First-principles data

## MgRh₂Sn₂ (space group P3̄m1), (0001) face
learned potential, on a structure that it relaxed and DFT didn't results
adsorption energy of CO by a learned potential, on a structure that it relaxed and DFT didn't: -1.12 eV

## ZrIrPt₂ (space group P4/mmm), (111) face
learned potential, on a structure that it relaxed and DFT didn't results
adsorption energy of CO by a learned potential, on a structure that it relaxed and DFT didn't: -2.16 eV

## ZrIrAu (space group Cmcm), (001) face
learned potential, on a structure that it relaxed and DFT didn't results
adsorption energy of CO by a learned potential, on a structure that it relaxed and DFT didn't: -1.88 eV